Computed values

the aqueous cleavage of the Si-O bond of Si(OSiH3)3-OH (a cluster model of SiO2) by NH3, 3 further explicit waters, etchant at 1 mol/L, associative path
functional: ωB97M-V/C-PCM//B3LYP-D4
remark: this method missed its lab check; a structure keeps a stray imaginary mode
free energy of adduct intermediate IM3 with respect to the isolated reactants at 25 °C: 101.9 kJ/mol

Si-O scission by HF(aq) in SiF$_3$-OSn(OH)$_3$ (Sn silicate cluster), 1 M etchant, 3 more waters treated explicitly, associative channel
functional: r2SCAN-D4/SMD//B3LYP-D4
remark: this method missed its lab check; includes the metal's uptake of water; the metal may hold too few waters; forms with a further bridge, which can be much lower, were left out
free energy of adduct intermediate IM3 with respect to the isolated reactants at 25 °C: -61.4 kJ/mol
G$_{TS4}$ − ΣG(isolated reactants) at 25 °C (cleavage of the Si–O bond and transfer of H): -33.4 kJ/mol
relative Gibbs energy of the post-reaction complex (25 °C, separated reactants as zero): -54.6 kJ/mol

the aqueous cleavage of the Si-N bond of SiF3-NHSi(NH2)3 (a cluster model of silicon nitride) by water (helped by H3PO4), 3 further explicit waters, etchant at 1 mol/L, associative path
functional: ωB97M-V/C-PCM//B3LYP-D4
remark: this method missed its lab check
free energy of adduct intermediate IM3 with respect to the isolated reactants at 25 °C: -7.4 kJ/mol
ΔG(isolated reactants → Si–N cleavage TS4) at 25 °C: -15.2 kJ/mol
relative Gibbs energy of the post-reaction complex (25 °C, separated reactants as zero): -43.8 kJ/mol

aqueous reaction of HF$_2$⁻ and NH$_4$⁺ with Si(NHSiH$_3$)(NH$_2$)$_2$-NHSiH$_3$ (a model cluster for Si3N4) that breaks the Si–N bond, associative route in 1 M pre-associated etchant with 3 extra explicit solvent waters
functional: PBE0-D3(BJ)/SMD//B3LYP-D4
remark: this method missed its lab check
free energy of adduct intermediate IM3 with respect to the isolated reactants at 25 °C: -41.7 kJ/mol
free energy of the adduct INT4 relative to the isolated reactants at 25 °C: -12.2 kJ/mol
ΔG(TS5) vs. separated reactants (H transfer, 25 °C): -7.0 kJ/mol
G(fifth intermediate, adduct) − G(separated reactants) at 25 °C: -3.9 kJ/mol
free-energy change at 25 °C on going from the separated reactants to the sixth transition state (cleavage of the Si-N bond): 4.7 kJ/mol
relative Gibbs energy of the post-reaction complex (25 °C, separated reactants as zero): -48.7 kJ/mol